DFT results

| crystal | space group | case | theory | remark | result |
|---|---|---|---|---|---|
| oxidative reaction of H2O2 with the Si–H bond of SiH(GeH3)2–H (a molecular model of SiGe) in aqueous medium | - | 3 further explicit waters, etchant at 1 mol/L, multistep oxidation | ωB97M-V/C-PCM//B3LYP-D4 | this method missed its lab check; the change with temperature is unreliable | log10 of the reaction rate per bond in 1/s from the Eyring equation at 80 °C with 1 M etchant -10.3 |
| B1 magnesium monoxide | - | Cu in an interstitial position | HSE06 | a lower state may be missing; this method missed its lab check on levels | FWHM at 300 K of the luminescence from electron capture by a centre of charge +2 0.79 eV |
| Cu ad-cluster of 6 atoms on Al(111) | - | lowest form found, unreacted with the surface | PBEsol | the same calculation in r2SCAN+rVV10 missed its lab check | cluster binding energy per atom vs. separated adatoms on the surface (positive = bound) 0.53 eV; dissociation energy for loss of one atom as an isolated adatom 0.70 eV; energy per atom relative to the bulk metal 0.39 eV; Eb/n relative to isolated gas-phase atoms (positive = bound) 3.69 eV; reaction energy for dissociation into adsorbed fragments of 4 and 2 atoms 0.93 eV; reaction energy for dissociation into adsorbed fragments of 3 and 3 atoms 0.83 eV |
| gas-phase dissociation 4-FC6H4NH2 → C6H6N (SMILES Nc1cc[c]cc1) + F | - | parent molecule: 4-fluoroaniline | r2SCAN-D4//ωB97X-D3(BJ) | not checked against measurements | ΔE_diss(0 K) 5.30 eV |
| abstraction Al(CH3)3(g) + CH3(g) → Al(CH2)(CH3)2(g) + CH4(g) | - | - | ωB97X-D3(BJ) | - | 298 K reaction entropy at 1 bar -0.6 J/(mol K); zero-point energy difference (products minus reactants) 7.4 kJ/mol |
| aqueous cleavage of the Si-C bond of Si(OH)3-C2H5 (a cluster model of a low-k film, as made or after a plasma) by water | - | 3 further explicit waters, in pure water, dissociative path | ωB97M-V/SMD//B3LYP-D4 | this method missed its lab check | G_rel of the reactant complex (RC) at 25 °C, with the infinitely separated reactants set to zero 14.6 kJ/mol; Gibbs energy of the first transition state relative to the separated reactants (Si-C breaks and 3 H transfers, 25 °C) 205.5 kJ/mol; G(intermediate) − G(separated reactants) at 25 °C (bond cleaved, no new bond in its place) 118.8 kJ/mol; G_rel of the product complex (25 °C, reference: infinitely separated reactants) -76.7 kJ/mol |
| first transition state in the aqueous cleavage of the Sn-O bond of Sn(OH)3-OIn(OH)2(H2O) (a cluster model of an oxide of In, Ga, Zn or Sn, such as IGZO or ITO) by oxalic acid | - | 3 further explicit waters, etchant at 1 mol/L, a path on which the metal first binds the new group; at this point: Sn-O forms | ωB97M-V/SMD//B3LYP-D4 | the vibrations don't confirm a saddle | Wiberg bond index of the Sn–O bond to the leaving group 0.48; IAO atomic charge at the Sn centre 1.99 e; intrinsic atomic orbital (IAO) charge of the departing oxygen -0.86 e |
| the reaction H2O* + Cl* → HCl* + OH* on Si/Ti-terminated C54-TiSi2(131) (axes a < b < c) | - | - | harmonic transition-state theory on r2SCAN+rVV10//rev-vdW-DF2 | the same calculation in rev-vdW-DF2 missed its lab check on barriers; freeing the products takes more than this barrier; a reactant or product has no intact minimum | base-10 logarithm of the per-site forward rate constant in s⁻¹ at 200 °C and unit coverages -1.1; base-10 logarithm of the per-site forward rate constant in s⁻¹ at 300 °C and unit coverages 1.3; base-10 logarithm of the per-site forward rate constant in s⁻¹ at 400 °C and unit coverages 2.9 |
| Pca2₁ ZrO2 with 6.25% Sc on cation sites, compensated by vacancies on 1.56% of O sites | - | (111) film at +3% biaxial strain, one quasi-random Zr30Sc2O63 cell, uniform polarization reversal with oxygen crossing the cation planes, through Pbcm | PBEsol | not checked against measurements; the polar phase is strongly distorted | ferroelectric switching energy barrier 157.7 meV per formula unit; energy of the polarization-reversed state with respect to the starting state, for a fixed dopant arrangement -5.0 meV per formula unit; ½ΔP on switching, c-axis component 75.4 μC/cm2 |
| one In atom on free-standing monolayer GaSe with one Se vacancy in the upper face | - | - | rev-vdW-DF2 on r2SCAN+rVV10 geometries | not checked against measurements | ΔE‡ for downward passage through the sheet, relative to the landing site on the upper face 2.18 eV; through-sheet diffusion barrier from below, starting at the landing site 2.05 eV |
| gas-phase reaction Al(CH3)3 + SiCl(OSiH3)3 → Al(CH3)2Cl + Si(CH3)(OSiH3)3 | - | second reactant: a molecular model of a chloride; surface modeled: silica | transition-state theory with Eckart tunneling on PBE0-D3(BJ)//ωB97X-D3(BJ) | not checked against measurements | log10 of the bimolecular rate constant in cm³/(molecule·s) at 100 °C (high-pressure limit) -26.8; log10 of the bimolecular rate constant in cm³/(molecule·s) at 200 °C (high-pressure limit) -24.6; log10 of the bimolecular rate constant in cm³/(molecule·s) at 300 °C (high-pressure limit) -23.2; log10 of the bimolecular rate constant in cm³/(molecule·s) at 400 °C (high-pressure limit) -22.1 |
| amorphous SiO2 with 4.1 OH per nm² | - | methoxo(methyl)bis(methylcyclopentadienyl)hafnium adsorbed on a full inhibitor layer of butylphosphonic acid (bound by BuPO3H2 + OH* → PC4H10O3* + H2O; 3.4 per nm²), less one molecule per cell,, 1.45 nm² cell, gas at 10 Pa | transition-state theory on rev-vdW-DF2//r2SCAN+rVV10 | not checked against measurements; a better pose may have been missed; one patch of a glass that a learned potential made; the slab has a lower form; with estimated vibrations | log10 θeq of the intact molecule at 250 °C, neglecting reactions -7.7 |
| monoclinic hafnium(IV) oxide | P2_1/c | complex formed by Ca substituting for Hf and Si substituting for Hf, charge -2, C1 symmetry, atom: the defect's Si, with 4 O as neighbours | r2SCAN | the structure may be metastable in r2SCAN | Einstein frequency along the stiffest axis (all other atoms fixed) 638 cm⁻¹; ν̃_E (intermediate-stiffness axis, all other atoms fixed) 602 cm⁻¹; Einstein wavenumber along the softest principal axis (all other atoms fixed) 545 cm⁻¹ |
| aluminum–potassium neutral-atom pair in isolation | - | lowest electronic state found, classical scattering by the repulsive part of the potential, by centre-of-mass energy | scalar-relativistic MP2 | not checked against measurements | momentum transfer cross-section σmt at a collision energy of 100 eV 3.37 Å²; momentum transfer cross-section σmt at a collision energy of 300 eV 1.73 Å²; momentum transfer cross-section σmt at a collision energy of 1000 eV 0.749 Å²; momentum transfer cross-section σmt at a collision energy of 3000 eV 0.315 Å² |
| indium gallium zinc oxide | P2/m | zinc divacancy, Ga and Zn ordered in rows, charge -1, spin 1/2, about C1 symmetry, nucleus: In with 5 O at 2.09 to 2.18 Å, 3.23 Å from the atom with the most spin | DD-PBE0 on HSE06 geometries | the isotropic part lacks core polarization | isotropic part of the ¹¹⁵In hyperfine interaction -6.05 MHz; anisotropic ¹¹⁵In hyperfine interaction constant b (A∥ = a + 2b) 0.75 MHz |
| a-MoO3 surface (4.1 OH nm⁻²) representing the native oxide of molybdenum | - | HfCl4 adsorbed, 1.46 nm² cell | transition-state theory on rev-vdW-DF2//r2SCAN+rVV10 | not checked against measurements; one patch of a glass that a learned potential made | Arrhenius E_des for intact molecular desorption at 250 °C 0.72 eV; log10 of the molecular desorption rate constant in s⁻¹ at 150 °C 8.6; log10 of the molecular desorption rate constant in s⁻¹ at 250 °C 10.3; log10 of the molecular desorption rate constant in s⁻¹ at 350 °C 11.4; log10 of the molecular desorption rate constant in s⁻¹ at 450 °C 12.2 |
| [Co(OH)3(H2O)]⁻ dissolved in water | - | distorted tetrahedral, quartet | B3LYP-D4/C-PCM with no outer waters | - | highest harmonic frequency 3828 cm⁻¹ |
| complex of one oxygen vacancy and 2 hydrogen atoms near the a-SiO2/a-InGaZnO4 interface | - | 6.4 Å into the amorphous InGaZnO4 from interface 1 | HSE06 | one site in one model; one charge is only metastable; the passivant doesn't stay bonded at the defect; includes a wider rearrangement of the stack; an unsure charge correction; its depth differs with its charge; this method missed its lab check | thermodynamic transition level ε(+4/+3) relative to the valence band maximum of amorphous InGaZnO4 4.21 eV |
| wurtzite AlN with Zn on 25% of the cation sites and Hf on 25% of the cation sites | - | stress-free, one quasi-random Al24Zn12Hf12N48 cell | r2SCAN+rVV10 | - | average Born dynamical charge of Al transverse to the c axis 2.69 e; mean c-axis Born effective charge of Al 2.81 e; average Born dynamical charge of Zn transverse to the c axis 1.89 e; mean c-axis Born effective charge of Zn 2.00 e; average Born dynamical charge of Hf transverse to the c axis 3.64 e; mean c-axis Born effective charge of Hf 4.21 e |
| polar o-Hf0.5Zr0.5O2 with 6.25% of the cations replaced by Ti | - | (001) film at 0% biaxial strain, one quasi-random Hf15Zr15Ti2O64 cell, uniform polarization reversal with oxygen crossing the cation planes, through Pbcm | LDA | not checked against measurements | ferroelectric switching energy barrier 136.1 meV per formula unit; energy of the polarization-reversed state with respect to the starting state, for a fixed dopant arrangement 0.2 meV per formula unit; ½ΔP on switching, c-axis component 67.0 μC/cm2 |
| TS for the gas-phase reaction of MoOF4 with HOSiH2OSiH2OH to give MoO(OSiH2OSiH2OH)F3 and HF | - | singlet path; path: proton relay through the neighboring OH; second reactant: a molecular model of a pair of neighbouring silanols; surface modeled: silica | ωB97X-D3(BJ) | - | length of the Mo-F bond being cleaved 2.09 Å; bond order (Mayer) of the Mo–F bond undergoing cleavage 0.49; H-O distance (shorter breaking bond) 1.05 Å; H-O Mayer bond order (shorter breaking bond) 0.74; H-O distance (longer breaking bond) 1.29 Å; H-O Mayer bond order (longer breaking bond) 0.35 |
| EtCOOH adsorbed on bare CoSi2(111), ending in a Si-Co-Si trilayer | - | coverage 0.91 per nm², reacted: split into C3H5O (on Co and Si) and OH (on Si), 1 C-O bond opened | vdW-DF2 | not checked against measurements; other products may be lower | E_ads for reactive adsorption from the gas phase (negative if exothermic) -1.05 eV |
| zinc blende Al0.67Sc0.33N with Y on 12.5% of the cation sites | - | stress-free, one quasi-random Al26Sc16Y6N48 cell | LDA | not checked against measurements | a-axis lattice constant 4.596 Å |
| polar orthorhombic (Pca21) Hf0.5Zr0.5O2 with Mg on 3.12% of the cation sites and W on 3.12% of the cation sites | - | stress-free, one quasi-random Hf15Zr15MgWO64 cell, single domain, axis 1 the long one and 3 along the polarization as counted from fluorite | LDA | not checked against measurements | C11 396 GPa; C22 395 GPa; C33 378 GPa; C23 132 GPa; C13 123 GPa; C12 160 GPa |
| AlOs | Pm-3m | stoichiometric crystal | PBEsol + transition-state theory with r2SCAN vibrations | the same calculation in r2SCAN missed its lab check on diffusion in compounds; a lower path may exist | Ea(Df.u., 300 °C) for net transport of whole formula units, non-tracer 5.32 eV; log10 D of whole formula units (D in cm²/s, net transport, not tracer) at 100 °C -70.0; log10 D of whole formula units (D in cm²/s, net transport, not tracer) at 300 °C -44.9; log10 D of whole formula units (D in cm²/s, net transport, not tracer) at 400 °C -38.0 |
| clean W(110) compared with amorphous SiO2 with an OH density of 4.1 nm⁻² | - | initial uptake of MoOCl4 after the inhibitor bis(dimethylamino)dimethylsilane (100 Pa; a layer with a one-molecule gap in each cell wherever it stays), precursor at 10 Pa | transition-state theory on optB88-vdW//r2SCAN+rVV10 (no better than guessing on published processes) | r2SCAN+rVV10 missed its lab check on sticking probabilities; first steps on ideal surfaces, not a film's selectivity; one patch of a glass that a learned potential made; the slab has a lower form; this approach missed its lab check on selectivity; uptake on W(110) may be too high | log10[uptake rate on W(110) / uptake rate on SiO2] at 250 °C 4.8 |
| a-Si3N4 slab terminated by NH2 (4.3 nm⁻²) and NH (4.3 nm⁻²) | - | tetrakis(dimethylamido)hafnium adsorbed on a full inhibitor layer of butyltrihydroxysilane (bound by Si(nBu)(OH)3 + NH2* → SiC4H11O3* + NH3; 3.4 per nm²), less one molecule per cell,, 1.16 nm² cell | rev-vdW-DF2//r2SCAN+rVV10 | not checked against measurements; one patch of a glass that a learned potential made; the reference layer relaxed to a lower form; the slab has a lower form | energy change on adsorption of the intact molecule (negative if bound) -1.20 eV |
| SiBr2 adsorbed on Si-terminated ZrSi2(021) (axes c < a < b) | - | - | detailed balance with unit sticking on RPBE//rev-vdW-DF2 | the same calculation in rev-vdW-DF2 missed its lab check on binding energies; some starts fell apart, so it may be short-lived | log10 k_des (s⁻¹) at 200 °C 0.3; log10 k_des (s⁻¹) at 300 °C 3.2; log10 k_des (s⁻¹) at 400 °C 5.2 |
| (112) slab of tetragonal MoSi2 with one Ge atom substituted at the Mo site 5.0 Å below its Si-terminated surface | - | - | RPBE on rescaled rev-vdW-DF2 geometries | the same calculation in rev-vdW-DF2 missed its lab check on pure metals | substitution energy E_sub (Ge on the Mo site, elemental solid reference states) 4.43 eV |
| scandium trialuminide | Pm-3m | randomly located carbon interstitial defects (C_i), 5.8 per 100 lattice sites | PBEsol | - | smallest nearest-neighbour separation between carbon atoms 2.96 Å; minimum C–Sc nearest-neighbor distance 2.15 Å; minimum C–Al nearest-neighbor distance 2.00 Å; smallest nearest-neighbour separation between scandium atoms 3.80 Å; minimum Sc–Al nearest-neighbor distance 2.79 Å; smallest nearest-neighbour separation between aluminum atoms 2.80 Å |
| the reaction cyclo[CH2CH2CH2CHCH]* → cyclo[CH2CH2CHCHCH]* + H* on W(110) | - | - | harmonic transition-state theory on rev-vdW-DF2 | this method missed its lab check on barriers | log10 of the forward rate constant in s⁻¹ at 200 °C 10.4; log10 of the forward rate constant in s⁻¹ at 300 °C 10.9; log10 of the forward rate constant in s⁻¹ at 400 °C 11.2; log10 of the reverse rate constant in s⁻¹ at 300 °C, per site at unit coverages 7.1; log10 of the reactive uptake coefficient per gas-surface collision at T = 300 °C 0.0 |
| dititanium nitride | P4_2/mnm | C in an interstitial position, most stable site, C takes a site of N and pushes that atom out, C next to 6 Ti, host N displaced off the lattice sites | r2SCAN | rough, from a coarse k-mesh | relaxation volume 4.3 Å3 |